First-principles data

- Cr$_2$MoZn$_{12}$ (space group I4/m): PBEsol+DMFT maximum long-time d-shell magnetic moment in the paramagnetic phase 3.475 Bohr magnetons, largest equal-time local magnetic moment of any d shell 3.673 Bohr magnetons
- ReNiSn (space group P$\bar{4}$3m), external pressure of 5 GPa: PBEsol+DMFT maximum long-time d-shell magnetic moment in the paramagnetic phase 0.058 Bohr magnetons, largest equal-time local magnetic moment of any d shell 1.021 Bohr magnetons, quasiparticle mass enhancement factor m*/m$_b$ 1.075
- CaCo2AsP (space group I4mm): PBEsol+DMFT maximum long-time d-shell magnetic moment in the paramagnetic phase 0.345 Bohr magnetons, largest equal-time local magnetic moment of any d shell 1.390 Bohr magnetons, quasiparticle mass enhancement factor m*/m$_b$ 1.606
- V$_8$CrW$_3$ (space group C2/m): PBEsol+DMFT maximum long-time d-shell magnetic moment in the paramagnetic phase 0.240 Bohr magnetons, largest equal-time local magnetic moment of any d shell 1.946 Bohr magnetons, quasiparticle mass enhancement factor m*/m$_b$ 1.252
- CoTeI (space group P2$_1$/m): PBEsol+DMFT maximum long-time d-shell magnetic moment in the paramagnetic phase 0.102 Bohr magnetons, largest equal-time local magnetic moment of any d shell 1.349 Bohr magnetons
- Ru$_2$IrO$_6$ (space group P$\bar{3}$m1), (0001) plane strained biaxially by +0.8%: PBEsol+DMFT maximum long-time d-shell magnetic moment in the paramagnetic phase 0.119 Bohr magnetons, largest equal-time local magnetic moment of any d shell 1.279 Bohr magnetons, quasiparticle mass enhancement factor m*/m$_b$ 1.088
- CsCl-type CoSi (space group Pm-3m), +1.6% uniaxial strain along [001]: PBEsol+DMFT maximum long-time d-shell magnetic moment in the paramagnetic phase 0.261 Bohr magnetons, largest equal-time local magnetic moment of any d shell 1.317 Bohr magnetons, quasiparticle mass enhancement factor m*/m$_b$ 1.455
- Cr$_4$IrCoSi$_2$ (space group P$\bar{4}$m2): PBEsol+DMFT maximum long-time d-shell magnetic moment in the paramagnetic phase 1.267 Bohr magnetons, largest equal-time local magnetic moment of any d shell 2.319 Bohr magnetons, quasiparticle mass enhancement factor m*/m$_b$ 2.143